Within r2SCAN+rVV10, the reaction Hf(MeCp)2Me2 → C14H19Hf* + H* (by C-H scission; Hf(MeCp)2Me2 = dimethylbis(methylcyclopentadienyl)hafnium) at a full inhibitor layer of acetylacetone (enol) (bound by Hacac → C5H7O2* + ½ H2; 2.7 per nm²) on bare W(110) (1.48 nm² cell) is found to have a Bader charge of the reacting W atom at the transition state of 0.22 e, a Bader charge of the reacting C atom at the transition state of -0.14 e and a Bader charge of the reacting H atom at the transition state of -0.27 e.